DFT results

[PBEsol] chalcopyrite BeGeN2, +1.6% biaxial strain in the (100) plane: energy relative to the unstrained cell = 4.525 meV/atom, mean in-plane stress, positive in tension = 5.192 GPa
[r²SCAN] BiMgRb (space group P4/nmm), -2.25% biaxial strain in the (110) plane, other dimensions held: energy relative to the unstrained cell = 6.158 meV/atom, mean in-plane stress, positive in tension = -1.305 GPa